Simulation summary

| crystal | space group | functional | atomic volume [A^3/atom] |
|---|---|---|---|
| TiMo3S6Te2 | P3m1 | HSE06+D3(BJ) | 18.3 |